PBEsol gives CsCuF3 (space group P4/mbm) (remark: doubtful) an enthalpy of formation of -2.1 eV/atom. PBEsol predicts that CsKZn2P2 (space group P-3m1, trigonal) (with the lattice vectors of CsKZn2As2) has a VRH shear modulus G of 22.79 GPa, an E_Hill of 52.75 GPa, a c11 of 78.48 GPa, a c12 of 12.29 GPa and a c13 of 4.74 GPa. EAM (force field) predicts that Co5PtAl6 (space group Cmmm, orthorhombic) has an atomic volume of 13 Å3/atom. MACE-MPA-0 (machine-learned potential) predicts that ScMnPd2 (space group P4/mmm) has a VRH shear modulus G of 39.65 GPa, an E_Hill of 107.3 GPa, a c11 of 177.5 GPa, a c12 of 73.49 GPa, a c13 of 115.5 GPa and a c33 of 136.1 GPa. r2SCAN+rVV10 gives Lu2C2N4O (space group C2/c, monoclinic) (with the lattice vectors of La2C2N4O) a calculated band gap E_g of 3.5 eV. PBEsol predicts that AgC5N6H3 (space group P21/c, monoclinic) (remark: without LO-TO splitting) has a top zone-centre optical mode of 3071 1/cm. PBEsol gives Ca2MgO3 (space group P-3m1, trigonal) a θ_D from elastic constants of 693.0 K. HSE06 gives Sr2Ag2PSb (space group P-6m2, hexagonal) (at 2 GPa) a calculated minimum vertical band gap of 0.409 eV. RPA@r2SCAN gives Ti2CrAg (space group P4/mmm, tetragonal) an enthalpy of formation of 0.0 eV/atom. vdW-DF-cx predicts that Ge2SnSe2Te2 (space group C2/m, monoclinic) has a D(E) averaged from about 0.2 eV below to about 0.2 eV above E_F of 0.400 states/eV per atom. r2SCAN predicts that rutile NbO2 has an enthalpy of formation of -2.8 eV/atom. In experiments on it, the formation enthalpy is -797 kJ/mol (rutile type). LDA gives TiTaFeCo (space group F-43m, cubic) a bulk modulus B_0 of 227 GPa. HSE03 gives Be2Zn2S3Se (space group P3m1, trigonal) a calculated band gap E_g of 3.1 eV. EAM (force field) predicts that R-phase NiTi (space group P-3, trigonal) (+1% [0001] uniaxial strain, lateral dimensions fixed) (remark: doubtful) has a total energy per atom referenced to zero strain of 1.082 meV atom⁻¹ and a stress along the uniaxial loading direction (positive for tension) of 2.412 GPa. LDA gives CuI2 (space group C2/m, monoclinic) a D(E) averaged from about 0.2 eV below to about 0.2 eV above E_F of 0.575 states/eV per atom and a ⟨v_F⟩ of 4.478 10⁵ m/s. PBEsol predicts that MgGeSe2 (space group P4/mmm, tetragonal) has an atomic volume of 21 Å3/atom.